DFT results

DFT-r2SCAN run on Hf2ZrS2Te2Se2 (space group No. 12) (remark: doubtful: it includes the strain energy of another functional's geometry) finished: mixing energy relative to Hf2ZrS2Se4 and Hf2ZrS2Te4 in the C2/m structure = 4.475 meV atom⁻¹
PET-MAD-S 1.6 (machine-learned potential) run on Hf2ZrS2Te3Se (space group No. 8) (remark: doubtful: it includes the strain energy of another functional's geometry) finished: mixing energy relative to Hf2ZrS2Se4 and Hf2ZrS2Te4 in the C2/m structure = -0.953 meV atom⁻¹